DFT results

## Ru solute at the bcc Mo Σ3 (110) twist boundary, taking the place of molybdenum atoms, 2.37 solute atoms per square nanometre
r2SCAN results
shortest Ru–Mo interatomic distance: 2.67 Å
net atomic charge of the Ru solute from Bader analysis: -0.85 e
segregation-induced normal expansion of the grain boundary, relative to the undecorated boundary: -0.04 Å